Ta3Nb4 (space group I4/mmm); GGA-PBEsol (remark: without LO-TO splitting); highest-frequency Γ mode without LO–TO splitting: 207 cm^-1
SrCa5Ag6 (space group P2/m), neutral Sr-on-Ca antisite (site 3 of 3), 24-atom cell; HSE12s; density of states within about 0.4 eV of the Fermi energy: 0.603 states/eV per atom
open-framework Si (Si24); TASK; computed max. energy gap near EF: 0.934 eV; computed highest occupied to lowest unoccupied eigenvalue gap: 0.934 eV [expt.: band gap 1.3 eV (orthorhombic o-Si24 (CAS zeolite type), quasidirect, approximate)]
Mg2CoSn (space group P63/mmc); r²SCAN; length of lattice vector a: 4.399 angstrom; lattice constant c: 8.624 angstrom